First-principles data

According to HSE06+D3(BJ), NbW2MoS8 in Pmm2 (remark: doubtful: it includes the strain energy of another functional's geometry) has a formation energy from the elements of -1.1 eV per atom.

At the SCAN+rVV10 level, Na₂Li₂CaBi₂ in R3̄m shows a formation energy from the elements of -0.7 eV per atom.

At the rMS-RPBEl level, BaTi2ZrO6 in P4/mmm (remark: doubtful: it includes the strain energy of another functional's geometry) shows a formation energy from the elements of -2.6 eV per atom.

According to PET-OMat-S (machine-learned potential), Ti₃Fe₂Pd in P4/mmm has a formation energy from the elements of -0.4 eV per atom.

According to r2SCAN, Zn₂SnGeO₆ in R3 has a formation energy from the elements of -1.7 eV per atom.

According to r2SCAN, Au₄Ge in I4̄2m has a formation energy from the elements of 0.1 eV per atom.

According to MACE-MPA-0 (machine-learned potential), Pd₆Pt in C2/m has a formation energy from the elements of 0.0 eV per atom.

According to LDA, RhNi₂Pt₂ in C2/m (remark: doubtful: it includes the strain energy of another functional's geometry) has a formation energy from the elements of 0.0 eV per atom.

According to r2SCAN, K₂IrBr₅ in P4/mmm has a formation energy from the elements of -1.2 eV per atom.

At the rev-vdW-DF2 level, V₂Pt₃S₄Se₆ in P3m1 shows a formation energy from the elements of -0.5 eV per atom.

According to MACE-MPA-0 (machine-learned potential), In3Ga2Sb5 in I-4m2 has a formation energy from the elements of -0.1 eV per atom.

At the LDA level, Sb₂AuTe₄ in P3m1 (remark: doubtful: it includes the strain energy of another functional's geometry) shows a formation energy from the elements of 0.1 eV per atom.